{"formula": "amorphous HfO2 with 6.7 OH per nm²", "case": "HfCl4 adsorbed on a full inhibitor layer of FC6H4NH2 (bound by FC6H4NH2 + OH* → C6H5NF* + H2O; 3.3 per nm²), less one molecule per cell,, 1.19 nm² cell", "xc": "transition-state theory on HSE06-D3(BJ)//r2SCAN+rVV10", "remark": "not checked against measurements; one patch of a glass that a learned potential made; with estimated vibrations", "kB T² d ln k_des/dT for molecular desorption at 250 °C [eV]": 2.98, "log10(k_des/s⁻¹) for molecular desorption at 150 °C": -17.3, "log10(k_des/s⁻¹) for molecular desorption at 250 °C": -10.5, "log10(k_des/s⁻¹) for molecular desorption at 350 °C": -5.9}